Q: What does DFT-HSE06 give for the Sb_Te defect in KAuTe (P6₃/mmc) (1 in 8) (remark: doubtful)?
A: The net spin magnetisation per cell is 0.000 Bohr magnetons and the highest spin moment of any atom is 0.000 Bohr magnetons.

Q: What does r2SCAN+rVV10 give for the Ag_Si defect in B20 CoSi (P2₁3) (1 in 16) (remark: doubtful: the moment doesn't fit the electron count, so bands are partly filled on this k-mesh)?
A: The net spin magnetisation per cell is 4.552 Bohr magnetons and the highest spin moment of any atom is 0.601 Bohr magnetons.

Task: estimate the DFT-HSE06 result for a neutral Co-on-Ag antisite in NbCo4Ag (F-43m) (24-atom cell).
Answer: net spin magnetisation per cell 26.38 Bohr magnetons and highest spin moment of any atom 2.105 Bohr magnetons

Q: What does DFT-PBEsol give for the Bi_Be defect in B3 BeS (3.7% Bi) (remark: doubtful: the moment doesn't fit the electron count, so bands are partly filled on this k-mesh)?
A: The net spin magnetisation per cell is 0.548 Bohr magnetons and the highest spin moment of any atom is 0.058 Bohr magnetons.

Q: What does rVV10 give for the Fe_Ge defect in GeAs₂Te₄ (R3̄m) (1 in 4)?
A: The net spin magnetisation per cell is 4 Bohr magnetons and the highest spin moment of any atom is 3.077 Bohr magnetons.

Task: estimate the DFT-PBEsol result for the Mg_Bi defect (site 1 of 2) in MnBi₂GeS₆ (R3) (1 in 6) (remark: not the ground state; doubtful: the moment doesn't fit the electron count, so bands are partly filled on this k-mesh).
Answer: net spin magnetisation per cell 8.875 Bohr magnetons and highest spin moment of any atom 2.765 Bohr magnetons

Q: What does WC give for the Mo_Ge defect in half-Heusler TiPtGe (F4̄3m) (25% Mo) (remark: doubtful: the moment doesn't fit the electron count, so bands are partly filled on this k-mesh)?
A: The net spin magnetisation per cell is 0.638 Bohr magnetons and the highest spin moment of any atom is 0.546 Bohr magnetons.

Task: estimate the rVV10 result for Co substituting for Au (6-fold site) in Au2BrI (Cmme) (1 in 16).
Answer: net spin magnetisation per cell 2 Bohr magnetons and highest spin moment of any atom 1.886 Bohr magnetons

Task: estimate the optB88-vdW result for Bi substituting for Si (site 1 of 2) in kyanite (Al2SiO5) (P-1) (1 in 4).
Answer: net spin magnetisation per cell 1 Bohr magnetons and highest spin moment of any atom 0.217 Bohr magnetons

Q: What does DFT-PBEsol give for the Mn_Mg defect (4-fold site) in majindeite (Mg₂Mo₃O₈) (1 in 4)?
A: The net spin magnetisation per cell is 5 Bohr magnetons.

Q: What does r2SCAN+rVV10 give for the neutral V_F defect (site 1 of 3) in Ruddlesden-Popper K₃Ni₂F₇ (24-atom cell) (remark: not the ground state)?
A: The net spin magnetisation per cell is 7 Bohr magnetons and the highest spin moment of any atom is 1.765 Bohr magnetons.

Q: What does DFT-r2SCAN give for the Pb_In defect (site 2 of 7) in In₇P₆As (R3m) (1 in 21) (remark: doubtful)?
A: The net spin magnetisation per cell is 0.112 Bohr magnetons and the highest spin moment of any atom is 0.018 Bohr magnetons.

Q: What does DFT (LDA) give for the Co_C defect in CN (Pnnm) (1 in 16)?
A: The net spin magnetisation per cell is 1 Bohr magnetons and the highest spin moment of any atom is 0.600 Bohr magnetons.

Task: estimate the r2SCAN+D3(BJ)-ATM result for the Ge_Sb defect (site 2 of 3) in Ga₅Al₂P₄Sb₃ (Cm) (1 in 9) (remark: doubtful).
Answer: net spin magnetisation per cell 0.471 Bohr magnetons and highest spin moment of any atom 0.045 Bohr magnetons

Q: What does r2SCAN+D3(BJ)-ATM give for the neutral V_Zn defect (site 2 of 5) in Mg₂CdZn₅O₈ (P3m1) (64-atom cell) (remark: doubtful: the moment doesn't fit the electron count, so bands are partly filled on this k-mesh)?
A: The net spin magnetisation per cell is 1.851 Bohr magnetons and the highest spin moment of any atom is 0.426 Bohr magnetons.

Q: What does r2SCAN+SOC give for the Fe_Pb defect in alpha-PbO₂ (25% Fe)?
A: The net spin magnetisation per cell is 2.026 Bohr magnetons, the highest spin moment of any atom is 1.830 Bohr magnetons and the maximum absolute local orbital moment is 0.005 Bohr magnetons.

Task: estimate the r2SCAN+rVV10 result for the Pt_Ni defect (site 1 of 2) in Cs₄CdNi₃F₁₂ (R3̄m) (1 in 6).
Answer: net spin magnetisation per cell 8 Bohr magnetons and highest spin moment of any atom 1.747 Bohr magnetons

Task: estimate the MS2 result for the neutral V_Sc defect (site 2 of 2) in Sc₂S₃ (C2/c) (30-atom cell) (remark: doubtful: the moment doesn't fit the electron count, so bands are partly filled on this k-mesh).
Answer: net spin magnetisation per cell 2.843 Bohr magnetons and highest spin moment of any atom 0.365 Bohr magnetons

Q: What does DFT-r2SCAN give for the Li_Zn defect (site 4 of 5) in Mg₃Zn₅S₅Se₃ (Pm) (1 in 10) (remark: doubtful)?
A: The net spin magnetisation per cell is 0.430 Bohr magnetons and the highest spin moment of any atom is 0.087 Bohr magnetons.

Q: What does DFT-PBEsol give for the neutral V_Ca defect in BaCaZnSe₃ (Cmcm) (36-atom cell) (remark: doubtful: the moment doesn't fit the electron count, so bands are partly filled on this k-mesh)?
A: The net spin magnetisation per cell is 0.937 Bohr magnetons and the highest spin moment of any atom is 0.102 Bohr magnetons.

Q: What does optB86b-vdW give for the Zn_Fe defect in FeMnAl₂ (P4/mmm) (1 in 8) (remark: doubtful: the result may owe much to the strain of another method's geometry)?
A: The net spin magnetisation per cell is 17.52 Bohr magnetons and the highest spin moment of any atom is 2.639 Bohr magnetons.

Q: What does OFR2 give for V substituting for Ti (site 3 of 3) in Mg2HfTi3O10 (Cm) (11.1% V)?
A: The net spin magnetisation per cell is 1 Bohr magnetons and the highest spin moment of any atom is 0.927 Bohr magnetons.

Q: What does DFT-PBEsol give for a neutral H vacancy in Cs2PdH2 (Pnnm) (30-atom cell)?
A: The net spin magnetisation per cell is 1 Bohr magnetons.

Q: What does r2SCAN+D4 give for Cs substituting for Sr (site 2 of 2) in Sr3Bi2S4Te2 (R-3m) (1 in 9) (remark: doubtful: the moment doesn't fit the electron count, so bands are partly filled on this k-mesh)?
A: The net spin magnetisation per cell is 0.791 Bohr magnetons and the highest spin moment of any atom is 0.284 Bohr magnetons.